formula & case & method & remark & electron trapping cross-section at 300 K, direct multiphonon mechanism, trap charge 0 before capture [cm²] & direct nonradiative multiphonon hole capture cross section at T = 300 K, initial charge state -1 [cm²] \\
\hline
gallium nitride & Cu-for-Ga substitution, net spin 2 μB at charge 0 and 1 μB at charge -1 & r2SCAN + one-dimensional multiphonon theory with HSE06 coupling & the carrier changes its orbital on the way; from an extrapolated curve; other routes probably dominate; such values missed their lab check badly, and real capture can be far faster & 6.7e-22 & 1.1e-15 \\